Q: What does LAK give for LiMgP (P63mc)?
A: The harmonic mean of the directional hole effective masses is 0.581 m_0.

Task: estimate the LDA result for AlScPAs (P3m1).
Answer: harmonic mean of the directional hole effective masses 0.394 m_0

Task: estimate the HLE17 result for Ba2MgS2Br2 (I4/mmm).
Answer: harmonic mean of the directional hole effective masses 0.963 m_0

Task: estimate the PBEsol result for Zn5MgS3Se3 (P3m1).
Answer: harmonic mean of the directional hole effective masses 0.349 m_0, Hill-averaged shear modulus GH 27.95 GPa, aggregate Young's modulus Y (VRH) 73.68 GPa, elastic stiffness constant C11 112.9 GPa and elastic stiffness constant C12 48.34 GPa

Q: What does r2SCAN give for ScTlSe2 (P63/mmc)?
A: The harmonic mean of the directional hole effective masses is 0.269 m_0.

Q: What does mTASK give for ordered In0.75Ga0.25Se0.75S0.25 (R3m)?
A: The harmonic mean of the directional hole effective masses is 0.415 m_0.

Q: What does PBEsol give for magnesium titanium trioxide (MgTiO3) (C2/m)?
A: The harmonic mean of the directional hole effective masses is 2.501 m_0, the Hill-averaged shear modulus GH is 56.94 GPa, the aggregate Young's modulus Y (VRH) is 147.6 GPa, the Voigt-Reuss-Hill Poisson ratio ν_VRH is 0.296 and the polycrystalline longitudinal elastic wave velocity vl is 7.513 km/s.
In experiments on MgTiO3 (ilmenite structure, R-3), the longitudinal speed of sound is 8.38 km/s (polycrystal).

Task: estimate the PBEsol result for NiMg2O3 (Immm) (remark: doubtful).
Answer: harmonic mean of the directional hole effective masses 1.550 m_0

Task: estimate the PBEsol result for KOsF6 (R-3m) (remark: doubtful).
Answer: harmonic mean of the directional hole effective masses 6.357 m_0

Task: estimate the r2SCAN result for ZnSc2GeN4 (I-4) (remark: doubtful).
Answer: harmonic mean of the directional hole effective masses 3.296 m_0

Q: What does PBEsol give for Rb4SiCN4 (C2/m) (remark: doubtful)?
A: The harmonic mean of the directional hole effective masses is 3.208 m_0.

Q: What does HLE17 give for ZnPbCd2Se4 (I-42m)?
A: The harmonic mean of the directional hole effective masses is 0.810 m_0.

Q: What does PBEsol give for Ag2CdSnBr6 (R3)?
A: The harmonic mean of the directional hole effective masses is 0.945 m_0, the Hill-averaged shear modulus GH is 7.03 GPa, the aggregate Young's modulus Y (VRH) is 19.88 GPa, the elastic stiffness constant C11 is 47.73 GPa and the elastic stiffness constant C12 is 33.26 GPa.

Task: estimate the r2SCAN result for K2Rb4OTe2 (I4/mmm).
Answer: harmonic mean of the directional hole effective masses 0.755 m_0, highest zone-center phonon frequency of the computed cell 322.1 cm⁻¹ and excess enthalpy over a mechanical mixture of Fm-3m Rb6OTe2 and Fm-3m K6OTe2 3.482 meV per atom

Q: What does PBEsol give for ZrBa6Se2S6 (Fm-3m) (remark: doubtful)?
A: The harmonic mean of the directional hole effective masses is 0.773 m_0.

Task: estimate the BEEF-vdW result for BaSnV2O8 (P-3m1) (remark: doubtful).
Answer: harmonic mean of the directional hole effective masses 2.210 m_0

Q: What does mBJ give for GaAsS4 (I-4) (remark: doubtful)?
A: The harmonic mean of the directional hole effective masses is 1.247 m_0.

Task: estimate the r2SCAN result for ordered Cd0.5Zn0.5Se0.25S0.75 (C2).
Answer: harmonic mean of the directional hole effective masses 0.346 m_0

Q: What does r2SCAN give for ordered Cs0.5Na0.5MgSb0.25As0.75 (I4mm)?
A: The harmonic mean of the directional hole effective masses is 0.593 m_0, the highest zone-center phonon frequency of the computed cell is 338.1 cm⁻¹ and the excess enthalpy over a mechanical mixture of P4mm CsNaMg2Sb2 and P4mm CsNaMg2As2 is -6.246 meV per atom.

Task: estimate the r2SCAN result for ordered Cd0.5Zn0.5S0.625Se0.375 (P3m1).
Answer: harmonic mean of the directional hole effective masses 0.427 m_0

Q: What does LDA give for ordered Cd0.5Hg0.25Zn0.25S0.75Se0.25 (Pm)?
A: The harmonic mean of the directional hole effective masses is 0.182 m_0.

Q: What does LDA (VWN) give for Ti3Pt3Ge2Pb (I-4m2)?
A: The harmonic mean of the directional hole effective masses is 0.627 m_0.

Q: What does r2SCAN give for ZnSrOTe (Cmc2_1)?
A: The harmonic mean of the directional hole effective masses is 0.388 m_0.

Q: What does r2SCAN give for Ti3Si5C8 (P3m1)?
A: The harmonic mean of the directional hole effective masses is 0.576 m_0.